DFT results

1. Al1 Mo3 Nb3 Pt1 (R3, #146): revPBE formation energy -0.26 eV per atom
2. Bi1 Li2 Nb1 O6 (R3, #146): PBEsol (remark: doubtful: it includes the strain energy of another functional's geometry) formation energy -1.97 eV per atom